Calculated properties

sphalerite-type ZnO with Cd occupying 41.7% of the cation sublattice, fully relaxed Zn$_{28}$Cd$_{20}$O$_{48}$ supercell, one special quasi-random structure | r²SCAN+rVV10 | volume per cation site: 26.65 Å³
planar-constrained hexagonal h-AlN with 8.33% of the cations replaced by Zn and 4.17% by V, fully relaxed Al$_{42}$Zn$_4$V$_2$N$_{48}$ supercell, one special quasi-random structure | r²SCAN+rVV10 | volume per cation site: 19.74 Å³ | c/a ratio: 1.270
polar orthorhombic ZrO$_2$ with Si substituting for 6.25% of the cations, film orientation (001), biaxial strain -3%, one Zr$_{30}$Si$_2$O$_{64}$ SQS, switching path: uniform, polar ↔ spacer layer swap | r²SCAN+rVV10 | volume per cation site (at the transition state): 32.36 Å³ | computed band gap (at the transition state): 4.48 eV
polar Pca2₁ phase of HfO$_2$ with 6.25 cat.% La and 6.25 cat.% Ta, (001) film, biaxial strain ε = +2%, one quasi-random cation arrangement in a Hf$_{28}$La$_2$Ta$_2$O$_{64}$ cell | r²SCAN+rVV10 | volume per cation site: 34.72 Å³ | mean polar displacement of the anions from their fluorite sites: 0.254 Å | mean in-plane stress (positive if tensile): 7.9 GPa
rock salt AlN with Zn on 18.8% of the cation sites and compensating vacancies on 6.25% of the N sites, stress-free, one quasi-random Al39Zn9N45 cell | r²SCAN+rVV10 | volume per cation site: 17.22 Å³
polar orthorhombic (Pca21) Hf0.5Zr0.5O2 with Ga on 6.25% of the cation sites and compensating vacancies on 1.56% of the O sites, (111) film at -1% biaxial strain, one quasi-random Hf15Zr15Ga2O63 cell, lowest unconstrained path found for polarization reversal in 32 formula units | r²SCAN+rVV10 | volume per cation site (at the transition state): 33.42 Å³ | computed band gap (at the transition state): 4.01 eV
polar orthorhombic Hf$_{0.5}$Zr$_{0.5}$O$_2$ with C substituting for 3.12% of the cations, stress-free boundary conditions, one quasirandom Zr$_{16}$Hf$_{15}$CO$_{64}$ simulation cell, whole-cell polarization switching that swaps polar and spacer layers | r²SCAN+rVV10 | volume per cation site (at the transition state): 33.95 Å³ | computed band gap (at the transition state): 4.44 eV
polar Pca2₁ Hf$_{0.5}$Zr$_{0.5}$O$_2$ with anion-site N at 3.12% and charge-compensating O vacancies at 1.56% of the O sites, fully relaxed, one Hf$_{16}$Zr$_{16}$O$_{61}$N$_2$ SQS, uniform shift-across (SA) switching path through Pbcm, O passing through the cation planes | r²SCAN+rVV10 | volume per cation site (at the transition state): 32.96 Å³ | computed band gap (at the transition state): 3.13 eV
polar o-HfO$_2$ with 3.12% of the cations replaced by Mg and 1.56% of the O sites left vacant as compensation, film orientation (111), biaxial strain +1%, one Hf$_{31}$MgO$_{63}$ SQS, switching path: uniform, polar ↔ spacer layer swap | r²SCAN+rVV10 (remark: another path to the same state is lower) | volume per cation site (at the transition state): 35.12 Å³ | computed band gap (at the transition state): 4.44 eV
antipolar Pbca phase of HfO$_2$ with 3.12% of the cations replaced by Y, another 3.12% by Sc and 1.56% of the O atoms removed for charge compensation, fully relaxed Hf$_{30}$YScO$_{63}$ supercell, one special quasi-random structure | r²SCAN+rVV10 | volume per cation site: 33.12 Å³
wurtzite GaN with Be on 16.7% of the cation sites and Sn on 16.7% of the cation sites, stress-free, one quasi-random Ga32Be8Sn8N48 cell, lowest unconstrained path found for polarization reversal in 48 formula units | r²SCAN+rVV10 | volume per cation site (at the transition state): 23.07 Å³ | c/a ratio (at the transition state): 1.646 | computed band gap (at the transition state): 1.37 eV
P42/nmc tetragonal HfO$_2$, Y on 6.25% of cation sites, compensating O vacancies on 1.56% of O sites, on a (001) polar-phase template at +2% epitaxial strain, in its own energetically favored orientation, one Hf$_{30}$Y$_2$O$_{63}$ quasirandom configuration | r²SCAN+rVV10 (remark: the tetragonal cell is distorted, and is tetragonal only on average) | volume per cation site: 34.73 Å³ | mean in-plane stress (positive if tensile): 3.6 GPa
polar orthorhombic HfO$_2$ (space group Pca2_1) with 12.5% of the cations replaced by Ta and 6.25% of the anions replaced by N, stress-free boundary conditions, one quasirandom Hf$_{28}$Ta$_4$O$_{60}$N$_4$ simulation cell, whole-cell polarization switching that swaps polar and spacer layers | r²SCAN+rVV10 | volume per cation site (at the transition state): 34.85 Å³ | computed band gap (at the transition state): 3.60 eV
AlN:La (layered hexagonal, planarity enforced, 8.33% of all cation sites, alternate (0001) planes doped), Al$_{44}$La$_4$N$_{48}$ periodic cell, no epitaxial constraint, relaxed lattice | r²SCAN+rVV10 | volume per cation site: 21.26 Å³ | c/a ratio: 1.243
undoped tetragonal ZrO$_2$ (P42/nmc) with charge-uncompensated vacancies on 4.69% of O sites, Zr$_{32}$O$_{61}$ periodic cell, no epitaxial constraint, relaxed lattice | r²SCAN+rVV10 | volume per cation site: 33.36 Å³
nonpolar orthorhombic Pbcn HfO$_2$ co-doped with 12.5% Al on the cation sublattice and 6.25% F on the anion sublattice, fully relaxed Hf$_{28}$Al$_4$O$_{60}$F$_4$ supercell, one special quasi-random structure | r²SCAN+rVV10 | volume per cation site: 35.13 Å³
t-phase Hf$_{0.5}$Zr$_{0.5}$O$_2$ (space group P42/nmc) with 6.25 cation% Ti, on a (111) polar-phase template at +1% epitaxial strain, in its own energetically favored orientation, one Hf$_{15}$Zr$_{15}$Ti$_2$O$_{64}$ quasirandom configuration | r²SCAN+rVV10 (remark: the tetragonal cell is distorted, and is tetragonal only on average) | volume per cation site: 33.35 Å³ | mean in-plane stress (positive if tensile): -0.5 GPa
polar orthorhombic (Pca21) Hf0.5Zr0.5O2 with Sc on 6.25% of the cation sites and compensating vacancies on 1.56% of the O sites, (111) film at 0% biaxial strain, one quasi-random Hf15Zr15Sc2O63 cell | r²SCAN+rVV10 | volume per cation site: 33.51 Å³ | mean polar displacement of the anions from their fluorite sites: 0.271 Å | mean in-plane stress (positive if tensile): 0.1 GPa
O-substituted wurtzite GaN (anion-site fraction 12.5%) with compensating cation vacancies (cation-site fraction 4.17%), Ga$_{46}$N$_{42}$O$_6$ periodic cell, no epitaxial constraint, relaxed lattice | r²SCAN+rVV10 | volume per cation site: 22.55 Å³ | c/a ratio: 1.627 | mean internal parameter u: 0.3774
wurtzite AlN with 29.2% Sc on the cation sublattice, unstressed, one Al$_{34}$Sc$_{14}$N$_{48}$ SQS, +P to −P along the lowest unconstrained path located, 48 f.u. switched | r²SCAN+rVV10 | volume per cation site (at the transition state): 22.96 Å³ | c/a ratio (at the transition state): 1.527 | computed band gap (at the transition state): 3.22 eV
polar orthorhombic (Pca21) HfO2 with Ca on 3.12% of the cation sites and compensating vacancies on 1.56% of the O sites, (001) film at -1% biaxial strain, one quasi-random Hf31CaO63 cell, uniform polarization reversal with oxygen crossing the cation planes, through Pbcm | r²SCAN+rVV10 | volume per cation site (at the transition state): 32.37 Å³ | computed band gap (at the transition state): 3.70 eV
polar Pca2₁ phase of HfO$_2$ with 3.12 cat.% Lu and 3.12 cat.% Nb, fully relaxed Hf$_{30}$LuNbO$_{64}$ supercell, one special quasi-random structure | r²SCAN+rVV10 | volume per cation site: 33.15 Å³ | mean polar displacement of the anions from their fluorite sites: 0.286 Å
polar orthorhombic (Pca21) Hf0.5Zr0.5O2 with Ce on 3.12% of the cation sites, stress-free, one quasi-random Zr16Hf15CeO64 cell | r²SCAN+rVV10 | volume per cation site: 33.75 Å³ | mean polar displacement of the anions from their fluorite sites: 0.284 Å
orthorhombic Pca2₁ HfO$_2$, (101) epitaxial film, in-plane biaxial strain -2% | r²SCAN+rVV10 | volume per cation site: 32.35 Å³ | mean polar displacement of the anions from their fluorite sites: 0.299 Å | mean in-plane stress (positive if tensile): -8.8 GPa